Formula & Space group & Theory & Formation energy [eV/atom] \\
\hline
Eu2Cl3F & Pn-3m & SevenNet-l3i5 (machine-learned potential) & -2.7 \\